| formula | space group | system | functional | calculated band gap [eV] | experiment |
|---|---|---|---|---|---|
| cubic S3TeZn4 | P-43m, No. 215 | - | PBE | 1.22 | - |
| tetragonal MgO2Zn | I41/amd, No. 141 | (0 0 1) facet, thickness t = 4.3 Å | PBE0@PBE | 3.68 | Mg0.5Zn0.5O (alloy): band gap = 4.5 eV (film, metastable solid solution) |